Computed values

| compound | symmetry | theory | atomic volume [A^3/atom] |
|---|---|---|---|
| Rb2ReF7 | C2/c | DFT (r2SCAN) | 16.6 |